* CuAu-I GaAlAs₂, Hf(Ga) defect, an ordered alloy: r2SCAN nearest-neighbour Hf–As distance, charge state 0 2.57 Å, hafnium displacement from the lattice site in the 0 charge state 0.03 Å